Simulation summary

Formula, System, Functional, Remark, Result
an isolated pair of neutral Si and Xe atoms, "lowest electronic state found, relative to the separate atoms", scalar-relativistic r2SCAN, not checked against measurements, interaction energy (2 Å apart) 3.543 eV; interaction energy (2.2 Å apart) 1.438 eV; interaction energy (2.4 Å apart) 0.468 eV; interaction energy (2.6 Å apart) 0.045 eV; interaction energy (2.8 Å apart) -0.119 eV
free pair of neutral cobalt and strontium atoms, "lowest-lying state found, measured from the free-atom dissociation limit", scalar-relativistic ωB97M-V, not checked against measurements, interaction energy (2 Å apart) 1.275 eV; interaction energy (2.2 Å apart) 0.810 eV